{"formula": "tetragonal YIrC", "sg": "P4_2/mmc", "xc": "r²SCAN", "DOS at E_F [per eV per atom]": 0.39}